film of P21212 Pd7Se4(110) on Im-3m Ta(110) by r2SCAN+rVV10 -> work of separation 4.20 J/m², shortest distance across 2.50 Å, contact potential 0.211 eV